{"formula": "Sr2P2Se6", "sg": "P21/c", "xc": "r²SCAN-L", "average ³¹P isotropic shielding [ppm]": 128, "intersite spread of the ³¹P chemical shielding σ_iso [ppm]": 0}